r²SCAN on r²SCAN+rVV10 geometries predicts that a surface Si atom (bonded to 3 Si, and to O of the adsorbate; 0.4 Å below the adsorbate-free surface's top heavy atom) beside intact adsorbed CF3COOH on clean Si(100)-p(2×2) surface with asymmetric dimers (coverage 0.85 per nm²) (remark: at best metastable, as a reacted form is lower) has a Bader effective charge of silicon in the ground state of 0.70 e and a Bader charge on Si in the core-hole state, including the charge of the hole of -0.34 e.